Calculations on VWN3 in Pca21 with r2SCAN+rVV10 yield a volume of 10 Å³ per atom.